First-principles data

- NH$_2$/NH$_3$ (3:1) on GaN(0001), one ligand per top Ga atom, recoil ejection of NH3 from the surface, T = 0 K, supercell area 1.05 nm², one trajectory following a 2.521 eV outward normal recoil of the whole NH$_3$ species, with its N atom 0.55 Å deeper than the topmost atom and 1 N–Ga bond to the surface: r2SCAN molecular dynamics (remark: may be off, as the trajectory didn't conserve energy well) rise of the NH3 (at 134.8 fs) 3.50 Å